First-principles data

Calculations on TiCrGe (space group I4/mmm) with r2SCAN meta-GGA yield an energy of formation of -0.44 eV per atom. Calculations on RbScSiO4 (space group I-4) with r2SCAN meta-GGA yield an energy of formation of -3.10 eV per atom. With r2SCAN+U, we obtain for AgNiFeF6 (space group P42nm) an energy of formation of -2.16 eV per atom. With HSE06 hybrid DFT, we obtain for Mg5CdSb4 (space group P3m1) an energy of formation of -0.41 eV per atom. With r2SCAN meta-GGA, we obtain for TlCu(CN)2 (space group Immm) an energy of formation of 0.31 eV per atom. Calculations on Ba2ZnBiN (space group P21/m) with r2SCAN+rVV10 yield an energy of formation of -0.72 eV per atom. With r2SCAN meta-GGA, we obtain for V2P (space group Pmmn) an energy of formation of -0.85 eV per atom. With DFT (PBE), we obtain for ReMn2 (space group Cmcm) an energy of formation of 0.08 eV per atom.